Calculated properties

| Crystal | Symmetry | Functional | Interband contribution to ε2 at 0.5 eV | Interband contribution to ε2 at 0.75 eV | Interband contribution to ε2 at 1 eV | Interband contribution to ε2 at 1.25 eV | Interband contribution to ε2 at 1.5 eV | Interband contribution to ε2 at 2 eV |
|---|---|---|---|---|---|---|---|---|
| ScRhAgAu | Pmmm | r2SCAN | 6.1 | 10 | 22 | 35 | 51 | 38 |
| LaZn2GaGe | Imm2 | r2SCAN | 90 | 41 | 40 | 38 | 29 | 24 |